First-principles data

MgMnSi (magnesium manganese silicide) in P4/nmm, #129, (100) facet, 3.8 Å film
functional: HSEsol
DOS within ~0.2 eV of E_F: 0.279 states/eV per atom
spin polarization near the Fermi level: 41.26 %

ScInAl intermetallic in P6̄m2, #187, (112̄0) facet, 7.0 Å film
functional: N12
work function φ: 3.91 eV

Li₄Ca₃Si₂N₆ in C2/m, #12, neutral Si on the Li site (SiLi), 30-atom cell
functional: GGA-PBEsol
calculated largest gap near E_F: 1.343 eV
calculated highest occupied to lowest unoccupied eigenvalue gap: 0.000 eV

ordered InP₀.₇₅As₀.₂₅ in P3m1, #156
functional: PET-MAD-S 1.6 (machine-learned potential)
lowest q = 0 optical phonon frequency ν_opt (minus sign if imaginary): 40.81 1/cm

Rh₃Al₄ intermetallic in R3̄m, #166, neutral Rh vacancy (VRh) (11-fold site), 28-atom cell
functional: GGA-PBEsol
DOS within ~0.4 eV of E_F: 0.381 states/eV per atom

Sc₅Ir₆Sn intermetallic in C2/m, #12
functional: GGA-PBEsol
DOS within ~0.4 eV of E_F: 0.316 states/eV per atom

ZrTaN₃ (zirconium tantalum nitride) in Pnma, #62, Ge-on-Ta substitution (GeTa), 1 in 8
functional: r²SCAN+D3(BJ)-ATM
remark: doubtful: it includes the strain energy of another functional's geometry
ΔE_sub: 5.48 eV

In7PAs4Sb2 in R3m, neutral As vacancy (site 3 of 4), 42-atom cell, from the pure elements
functional: r²SCAN
remark: doubtful
energy of formation: 2.51 eV